Computed values

We ran RPBE//r2SCAN+rVV10 on the reaction Si* + 2 In(CH3)3(g) → [2 In in Si's place, with 2 CH3 adsorbed]* + Si(CH3)4(g) at a top Si atom (originally bonded to 4 O) on a-SiO$_{2}$ with free OH at 1.4 per nm² (simulation cell with a 1.45 nm² cross-section parallel to the surface) (remark: not checked against measurements; a state may be metastable; another Si also takes a fifth neighbour, which the equation doesn't show; one patch of a glass that a learned potential made; the site is in a strained three-membered ring; the surface is metastable, as it has a lower form) and found that its conversion energy ΔE$_{conv}$ is -0.53 eV.
When the reaction Cu* + BBr3(g) → [1 B in Cu's place, with 2 Br adsorbed]* + CuBr(g) at a top Cu atom (originally bonded to 1 O) on clean Cu$_{2}$O(111) (simulation cell with a 1.24 nm² cross-section parallel to the surface) is calculated with RPBE//r2SCAN+rVV10 (remark: not checked against measurements; another spin state is close in energy; its electronic state is in doubt), the conversion energy ΔE$_{conv}$ is -2.16 eV.
When the reaction Fe* + WF6(g) → [1 W in Fe's place, with 3 F adsorbed]* + FeF3(g) at a top Fe atom (originally bonded to 5 O) on bare α-Fe2O3(01-12) (1.35 nm² cell) is calculated with r2SCAN+rVV10 (remark: not checked against measurements; a structure isn't fully relaxed), the conversion energy ΔE$_{conv}$ is -0.58 eV.
When the reaction Mg* + TaF5(g) → [1 Ta in Mg's place, with 3 F adsorbed]* + MgF2(g) at a top Mg atom (originally bonded to 5 O) on bare MgO(100) (1.41 nm² cell) is calculated with HSE06-D3(BJ)//r2SCAN+rVV10 (remark: not checked against measurements), the conversion energy ΔE$_{conv}$ is 0.10 eV.
When the reaction Ca* + MoF6(g) → [1 Mo in Ca's place, with 4 F adsorbed]* + CaF2(g) at a top Ca atom (originally bonded to 5 O) on clean CaO(100) (simulation cell with a 1.37 nm² cross-section parallel to the surface) is calculated with ωB97M-V//r2SCAN+rVV10 (remark: not checked against measurements), the conversion energy ΔE$_{conv}$ is -4.67 eV.
When the reaction Sn* + 2 GaCl3(g) → [2 Ga in Sn's place, with 2 Cl adsorbed]* + SnCl4(g) at a top Sn atom (originally bonded to 5 O) on clean (110) facet of rutile-structured SnO$_{2}$ (simulation cell with a 1.29 nm² cross-section parallel to the surface) is calculated with rev-vdW-DF2//r2SCAN+rVV10 (remark: not checked against measurements; sensitive to the slab's thickness; the new atom lies far from the old one's site), the conversion energy ΔE$_{conv}$ is -2.47 eV.